DFT results

r²SCAN run on Ca2Cu3SbO6 (R-3c, no. 167), (11-20) facet finished: ionization potential = 4.8 eV
r²SCAN run on K2LiBO3 (C2, no. 5), (001) facet finished: ionization potential = 3.3 eV
r²SCAN run on Sr6MgZr(BO3)6 (R-3), (3-2-12) surface finished: ionization potential = 5.9 eV
r2SCAN+rVV10 run on K2MgTe2 (Ibam, no. 72), (010) facet finished: ionization potential = 4.2 eV
r²SCAN run on antiperovskite Mg3SbN, (100) facet finished: ionization potential = 4.8 eV
r²SCAN run on IrSbTe (P2_13, no. 198), (100) facet finished: ionization potential = 5.0 eV
r²SCAN run on Sr5Nb4O15 (P-3c1, no. 165), (0001) facet finished: ionization potential = 5.5 eV
PBEsol run on Ba3Lu2O6 (I4/mmm, no. 139), (001) facet finished: ionization potential = 4.2 eV
r²SCAN run on Mg4TeSe2S (I-42m, no. 121), (102) facet finished: ionization potential = 6.2 eV
r2SCAN+rVV10 run on Hg2BeTe3 (Cmc21), (100) surface finished: ionization potential = 5.2 eV
r²SCAN run on Han purple (BaCuSi2O6) (I4/mmm, no. 139), (001) facet finished: ionization potential = 3.5 eV
r2SCAN+rVV10 run on In2BiAs (P-4m2, no. 115), (112) facet finished: ionization potential = 4.5 eV
r²SCAN run on Ag2InAlO4 (P-3m1, no. 164), (10-10) facet finished: ionization potential = 5.5 eV
r²SCAN run on hexagonal perovskite Ba5Ta4O15, (0001) facet finished: ionization potential = 5.0 eV
r2SCAN+rVV10 run on Bi3ScSe6 (P2_1/m, no. 11), (10-1) facet finished: ionization potential = 4.7 eV
r2SCAN+rVV10 run on paraelectric strontium bismuth tantalum oxide (I4/mmm, no. 139), (105) facet finished: ionization potential = 6.6 eV